r2SCAN+rVV10 predicts that Cs5YBi4Te10 (C2/m) has a shear modulus of 16 GPa and a Young's modulus E of 41 GPa. r²SCAN gives ZnGa2GeAsP3 (Cmc2_1) a shear modulus of 54 GPa and a Young's modulus E of 132 GPa.